## Al<sub>2</sub>InSc [No. 123]
r2SCAN meta-GGA results
lightness (L*): 85
CIE a*: -3
CIELAB b*: 1
CIELAB chroma C*: 3

## Sc3ZrC2Sb2 [P3m1]
r2SCAN meta-GGA results
lightness (L*): 76
CIE a*: 3
CIELAB b*: 3
CIELAB chroma C*: 4

## Ba5Mg4Zn [P4/mmm]
r2SCAN meta-GGA results
lightness (L*): 79
CIE a*: -5
CIELAB b*: 2
CIELAB chroma C*: 6

## GaTi<sub>2</sub>Zr [No. 123]
r2SCAN meta-GGA results
lightness (L*): 79
CIE a*: 0.00
CIELAB b*: 0.00
CIELAB chroma C*: 0.00

## Ti<sub>2</sub>GeH [No. 140]
r2SCAN meta-GGA results
lightness (L*): 77
CIE a*: -2
CIELAB b*: 1
CIELAB chroma C*: 2

## CaZn4 [I4/mmm]
r2SCAN meta-GGA results
lightness (L*): 87
CIE a*: 2
CIELAB b*: -4
CIELAB chroma C*: 4

## Au<sub>2</sub>Cu<sub>2</sub>Hf [No. 166]
r2SCAN meta-GGA results
lightness (L*): 73
CIE a*: 3
CIELAB b*: -1
CIELAB chroma C*: 3

## MgScGe<sub>2</sub> [No. 123]
r2SCAN meta-GGA results
lightness (L*): 83
CIE a*: 1
CIELAB b*: 4
CIELAB chroma C*: 4

## Sn<sub>3</sub>Pd<sub>2</sub>RhY<sub>3</sub> [No. 189]
r2SCAN meta-GGA results
lightness (L*): 74
CIE a*: 2
CIELAB b*: -1
CIELAB chroma C*: 3

## AlTi<sub>6</sub>As<sub>2</sub> [No. 189]
r2SCAN meta-GGA results
lightness (L*): 74
CIE a*: 12
CIELAB b*: -2
CIELAB chroma C*: 12

## Zn<sub>8</sub>Ni<sub>4</sub>Mg [No. 139]
r2SCAN meta-GGA results
lightness (L*): 77
CIE a*: 0.00
CIELAB b*: 2
CIELAB chroma C*: 2

## AuPt<sub>2</sub>ZnO<sub>6</sub> [No. 65]
r2SCAN meta-GGA results
lightness (L*): 60
CIE a*: -4
CIELAB b*: -5
CIELAB chroma C*: 7

## Pt<sub>3</sub>Co<sub>2</sub> [No. 139]
r2SCAN meta-GGA results
lightness (L*): 86
CIE a*: -1
CIELAB b*: 2
CIELAB chroma C*: 2

## ordered Zr<sub>0.5</sub>Ti<sub>0.5</sub>In [No. 123]
r2SCAN meta-GGA results
lightness (L*): 74
CIE a*: 1
CIELAB b*: 3
CIELAB chroma C*: 3

## SrNiSn3 [Pmn21]
r2SCAN meta-GGA results
lightness (L*): 83
CIE a*: -1
CIELAB b*: 4
CIELAB chroma C*: 4

## Ga<sub>3</sub>Au<sub>2</sub>MgCa<sub>2</sub> [No. 8]
r2SCAN meta-GGA results
lightness (L*): 79
CIE a*: 1
CIELAB b*: -2
CIELAB chroma C*: 3

## Al<sub>5</sub>Nb<sub>2</sub>Zr [No. 139]
r2SCAN meta-GGA results
lightness (L*): 77
CIE a*: 0.00
CIELAB b*: -1
CIELAB chroma C*: 1

## CrFeCoAl [F-43m]
r2SCAN meta-GGA results
lightness (L*): 82
CIE a*: -4
CIELAB b*: 9
CIELAB chroma C*: 10

## Ni<sub>2</sub>Zr<sub>2</sub>Hf [No. 127]
r2SCAN meta-GGA results
lightness (L*): 80
CIE a*: -1
CIELAB b*: 6
CIELAB chroma C*: 6

## PtNb<sub>7</sub> [No. 166]
r2SCAN meta-GGA results
lightness (L*): 84
CIE a*: 0.00
CIELAB b*: 6
CIELAB chroma C*: 6

## Ir<sub>2</sub>NiYB [No. 123]
r2SCAN meta-GGA results
lightness (L*): 78
CIE a*: -2
CIELAB b*: 3
CIELAB chroma C*: 3

## Ti<sub>5</sub>Si<sub>2</sub>C<sub>3</sub> MAX phase
r2SCAN meta-GGA results
lightness (L*): 76
CIE a*: 0.00
CIELAB b*: 3
CIELAB chroma C*: 3

## AgPd<sub>3</sub>Mg<sub>2</sub> [No. 65]
r2SCAN meta-GGA results
lightness (L*): 81
CIE a*: 2
CIELAB b*: 3
CIELAB chroma C*: 4

## Sn5Bi [P6/mmm]
r2SCAN meta-GGA results
lightness (L*): 93
CIE a*: -2
CIELAB b*: -4
CIELAB chroma C*: 4